First-principles data

- p(2×1)-O/Mo(110) (0.5 ML, threefold hollow), surface Mo atom (bonded to 2 O and 10 Mo, and to Zn of the adsorbate; 1.1 Å below the adsorbate-free surface's top heavy atom) beside intact adsorbed ZnEt2, surface coverage 0.89 nm⁻²: r2SCAN ΔSCF on r2SCAN+rVV10 geometries (remark: its lab check passed, but had no case like this; at best metastable, as a reacted form is lower) BE(Mo 3d5/2) relative to the Fermi edge with single-line experimental calibration 228.24 eV, XPS chemical shift of Mo 3d5/2 from the substrate component 0.35 eV, Mo 3d5/2 initial-state shift vs. the substrate line 0.40 eV, final-state contribution to the Mo 3d5/2 core-level shift relative to the substrate peak -0.05 eV